We ran DFT-LDA on Br1 F2 Na1 in P63/mmc, #194 (at the lattice parameters of NaClF2) and found that its computed electronic band gap is 1.10 eV.